Calculated properties

r²SCAN+D3(BJ) run on C18H10Cl2O2S2 (space group P-1), at 3 GPa finished: hole conductivity effective mass (directional harmonic mean) = 3.040 m₀
DFT (LDA) run on TaMnPt2 (space group I4/mmm) finished: orbital magnetic moment μ_L of the most magnetic species = 0.048 μ_B